Simulation summary

| Crystal | System | Theory | Remark | Result |
|---|---|---|---|---|
| Ir(cyclo[CH2CHCHCHCHCH])(EtCp)(a) → Ir(EtCp)(a) + cyclo[CH2CHCHCHCHCH](a) on the Ir(100) facet | - | r2SCAN+rVV10//rev-vdW-DF2 | this method puts whole depositions too far uphill; an adsorbate's ring lies on the surface, and has nearly left its metal | ΔE_rxn (species adsorbed separately) -1.27 eV |
| reaction Al(C2H5)(EtCp)* → Al(EtCp)* + C2H5* on Al-terminated NiAl(100) | - | r2SCAN+rVV10//rev-vdW-DF2 | this method puts whole depositions too far uphill; an adsorbate's ring lies on the surface, and has nearly left its metal | ΔE_rxn (species adsorbed separately) -0.44 eV |
| the reaction O2* → 2 O* on Rh(211) precovered with 1.7 hfac per nm² | 1.78 nm² cell, hfac: hexafluoroacetylacetonate | rev-vdW-DF2 | not checked against measurements; the layer has a lower arrangement that the search missed; the search may have missed a lower arrangement of the layer | ΔE_rxn (species adsorbed separately) -2.58 eV |
| SiO2(0001) (α-quartz) with a surface hydroxyl density of 9.7 nm⁻² in the form of geminal silanols | etch step (*O)2SiF(OH) + HF(g) + NH3(g) → (*O)SiF2(OH) + *OH + NH3(g) (HF breaking the Si-O back bond, with NH3 as the proton's relay), lateral cell area of 1.44 nm² | RPBE//r2SCAN+rVV10 | not checked against measurements | reaction energy from the separated reactants to the separated products -0.04 eV; ΔE from separated reactants to adsorbed products, prior to desorption 0.45 eV; product desorption energy -0.48 eV |
| clean (10-10) surface of AlN | reaction Si2H6(g) → SiH3* + SiH3* (dissociative adsorption; SiH3 goes to the N atom and SiH3 to the Al atom) at two bonded surface atoms (bare Al and bare N), periodic cell with a 1.23 nm² cross section | RPBE//r2SCAN+rVV10 | not checked against measurements; other bonds change too | energy change on forming the product from the separated reactants -1.69 eV |
| elementary step O3* → O2* + O* on O-covered Ru(10-15) with 8.9 preadsorbed O atoms per nm² | simulation cell of 1.35 nm² in the surface plane | RPBE//rev-vdW-DF2 | not checked against measurements; an adsorbed state may be short-lived; it may split as it lands; the layer rearranges into a higher form than its reference, and a lower one may exist; the search may have missed a lower arrangement of the layer | ΔE_rxn (species adsorbed separately) -1.88 eV |
| the reaction CN* → C* + N* on Al/Cu-terminated η2-CuAl(001) (axes b < c < a) | - | r2SCAN+rVV10//rev-vdW-DF2 | not checked against measurements | ΔE_rxn (species adsorbed separately) 0.98 eV |
| adsorbed AlCl2I → adsorbed AlCl2 + adsorbed I on θ-CuAl2(101) with Al/Cu termination | - | r2SCAN+rVV10//rev-vdW-DF2 | this method puts whole depositions too far uphill | ΔE_rxn (species adsorbed separately) -0.16 eV |
| the reaction Zr(C2H5)Br3* → ZrBr3* + C2H5* on Al-terminated D023-ZrAl3(110) | - | rev-vdW-DF2 | this method puts whole depositions too far uphill | ΔE_rxn (species adsorbed separately) 0.38 eV |
| H atom transfer from adsorbed CH3CHNCH3 to the Al-terminated Ni2Al3(10-11) surface, leaving CH3CNCH3* | - | optB88-vdW//rev-vdW-DF2 | not checked against measurements | ΔE_rxn (species adsorbed separately) -0.02 eV |